DFT results

formula; space group; theory; remark; enthalpy of formation [eV per atom]
Ca6As3Br2Cl; P31m; DFT-LDA; doubtful: it includes the strain energy of another functional's geometry; -1.7
ZrB12; Fm-3m; PET-MAD-S 1.6 (machine-learned potential); -; -0.2
ordered In0.5Al0.5Sb; Pmn21; PET-OMAD-S (machine-learned potential); -; -0.1
YNbO4; P2/c; DFT (r2SCAN); doubtful: it includes the strain energy of another functional's geometry; -3.4
NbCo2Al; P4/mmm; DFT (PBE); -; -0.4
Mg3ZnS4; P-43m; DFT (PBE); -; -1.3
MgLiBi; F-43m; DFT (r2SCAN); -; -0.3
Ta2ReMoS8; Cm; DFT (PBE); doubtful: it includes the strain energy of another functional's geometry; -1.0